Simulation summary

USb2O6 (P-3m1) by r²SCAN -> softest optical mode frequency at q = 0 (negative if unstable) -102.5 1/cm, mean high-frequency relative permittivity 8.005, long-wavelength refractive index n$_{∞}$ averaged over polarisation directions 2.829
CoSc$_{2}$O (R$\bar{3}$m, rhombohedral) by GGA-PBEsol -> softest optical mode frequency at q = 0 (negative if unstable) 143.8 1/cm
C$_{16}$H$_{10}$ZnN$_{4}$O$_{2}$ (P$\bar{1}$, triclinic), under an applied pressure of 3 GPa by r2SCAN+D3(BJ) -> softest optical mode frequency at q = 0 (negative if unstable) -47.85 1/cm
ordered In$_{0.75}$Ga$_{0.25}$P (Amm2, orthorhombic), (001) plane strained biaxially by +1.5% by r²SCAN -> softest optical mode frequency at q = 0 (negative if unstable) 56.79 1/cm
SrIr$_{3}$Zn$_{2}$ (P6/mmm, hexagonal) by GGA-PBEsol -> softest optical mode frequency at q = 0 (negative if unstable) -62.36 1/cm
ordered Ti$_{0.0625}$Zr$_{0.9375}$ (Pm$\bar{3}$m, cubic) by GGA-PBEsol -> softest optical mode frequency at q = 0 (negative if unstable) -80.48 1/cm
AlPGeS (P3m1, trigonal) by rev-vdW-DF2 -> softest optical mode frequency at q = 0 (negative if unstable) 78.41 1/cm
Cr4ZnGa (P4/nmm) by GGA-PBEsol (remark: not the ground state; doubtful) -> softest optical mode frequency at q = 0 (negative if unstable) -221.2 1/cm
Y$_{3}$Ni$_{3}$Mg$_{2}$N$_{2}$ (R$\bar{3}$m, rhombohedral) by PET-OMat-S (machine-learned potential) -> softest optical mode frequency at q = 0 (negative if unstable) -46.87 1/cm
MgCd$_{4}$STe$_{4}$ (I$\bar{4}$m2, tetragonal) by GGA-PBEsol -> softest optical mode frequency at q = 0 (negative if unstable) 29.42 1/cm
CaCu4Sb12 (Im-3) by PET-OMat-S (machine-learned potential) -> softest optical mode frequency at q = 0 (negative if unstable) -52.02 1/cm
NbNi$_{7}$ (P$\bar{6}$m2, hexagonal) by GGA-PBEsol -> softest optical mode frequency at q = 0 (negative if unstable) 123.1 1/cm
InSnO$_{3}$ (P$\bar{3}$1m, trigonal) by GGA-PBEsol -> softest optical mode frequency at q = 0 (negative if unstable) 96.47 1/cm
MoNi5 (Cmmm) by SevenNet-0 (machine-learned potential) -> softest optical mode frequency at q = 0 (negative if unstable) 164.7 1/cm
LaCoAs (I41md) by MACE-MPA-0 (machine-learned potential) -> softest optical mode frequency at q = 0 (negative if unstable) 59.90 1/cm
Al$_{2}$AgAuO$_{4}$ (P$\bar{6}$m2, hexagonal) by SevenNet-l3i5 (machine-learned potential) -> softest optical mode frequency at q = 0 (negative if unstable) 52.74 1/cm